Calculated properties

Formula & Symmetry & Case & Functional & Surface energy [J m-2] \\
\hline
TaZrPbTlO6 (010) & Aem2, orthorhombic & - & DFT (r2SCAN) & 0.93 \\
phosphorus oxynitride (PON) & Cc, monoclinic & (001) facet & DFT (r2SCAN) & 1.43 \\